formula  space group  case  method  result
tetragonal MoSi2  I4/mmm, No. 139  self-supporting film (orientation (110), thickness 1.13 nm), thickness: 5 atomic layers, adsorbate: O (ordered, top side only), coverage: 5.6 atoms/nm²  r2SCAN  O height above the topmost atom of the film 1.18 Å; minimum distance between adsorbed O and its nearest Si neighbor 1.81 Å; minimum distance between adsorbed O and its nearest Mo neighbor 2.23 Å
hexagonal Ru  P6_3/mmc, No. 194  self-supporting film (orientation (0001), thickness 1.71 nm), thickness: 8 atomic layers, adsorbate: O (ordered, top side only), coverage: 7.9 atoms/nm²  r2SCAN  O height above the topmost atom of the film 1.16 Å; minimum distance between adsorbed O and its nearest Ru neighbor 1.98 Å
cubic Rh  Fm-3m, No. 225  self-supporting film (orientation (100), thickness 0.76 nm), thickness: 4 atomic layers, adsorbate: O (ordered, top side only), coverage: 6.9 atoms/nm²  r2SCAN  O height above the topmost atom of the film 0.98 Å; minimum distance between adsorbed O and its nearest Rh neighbor 2.14 Å
cubic Al  Fm-3m, No. 225  self-supporting film (orientation (111), thickness 1.15 nm), thickness: 5 atomic layers, adsorbate: O (ordered, top side only), coverage: 7.3 atoms/nm²  r2SCAN  O height above the topmost atom of the film 0.65 Å; minimum distance between adsorbed O and its nearest Al neighbor 1.82 Å